HSE run on AsBiCs2Li4 (space group Pmm2) finished: calculated energy gap = 0.93 eV